Simulation summary

| compound | system | method | remark | adsorption energy (negative if bound) [eV] |
|---|---|---|---|---|
| 3-hexyne adsorbed on α-cristobalite SiO2(101) with 4.9 single silanols per nm² | not dissociated, surface concentration 0.61E14 cm-2 | r2SCAN+rVV10 | this method missed its lab check | -0.72 |
| CHF3 adsorbed on the fluorinated α-Al2O3(0001) surface with a bridging F density of 15.3 nm⁻² | not dissociated, surface concentration 0.73E14 cm-2 | RPBE-D3//r2SCAN+rVV10 | not checked against measurements | -0.16 |
| HCOOH on the Si(100)-(2×1):H surface, one H on every dimer atom | not dissociated, surface concentration 0.85E14 cm-2 | rev-vdW-DF2//r2SCAN+rVV10 | not checked against measurements; at best metastable, as a reacted form is lower in r2SCAN+rVV10 | -0.28 |